SrCa2SnO (P4/mmm)
functional: MACE-MPA-0 (machine-learned potential)
remark: doubtful: the cell and its end members may not have kept one structure
excess enthalpy over a mechanical mixture of Pm-3m Ca3SnO and Pm-3m Sr3SnO: 19.74 meV atom⁻¹